We ran r2SCAN+DMFT at 600 K with a fixed double counting, paramagnetic, with an assumed rate for phonons on MnCuAs (space group Pnma) (double counting: fixed, bands: r2scan, kelvin: 600) and found that its ρ_DMFT(600 K) is 434 micro-ohm cm and its S(600 K) from paramagnetic DMFT is -14 μV K⁻¹. When a (01-15)-oriented surface of NaAgIn2Se4 (space group R-3m, no. 166) is calculated with r2SCAN meta-GGA, the surface energy γ is 0.31 J m-2.